Computed values

Compound, Space group, Method, Incompressibility [GPa], experiment
monoclinic Mn₆Fe₄Ge₅Si, Cm, r2SCAN meta-GGA, 99, -
rhombohedral aluminium carbide, R-3m, r2SCAN meta-GGA, 171, bulk modulus = 233 GPa
tetragonal Cu₂InAlTe₄, I-4, r2SCAN+rVV10, 55, -
cubic Ni₂Zn₃Si, Fd-3m, r2SCAN meta-GGA, 152, -
B1 zinc(II) sulfide, -, r2SCAN meta-GGA, 98, "bulk modulus = 103.6 GPa (6-coordinate, high-pressure phase)"
monoclinic FeGa(AsO₄)₂, C2, r2SCAN+U, 14, -
tetragonal ScCoSi, P4/nmm, r2SCAN meta-GGA, 127, -
Ta4WSi3, I4/mcm, r2SCAN meta-GGA, 240, -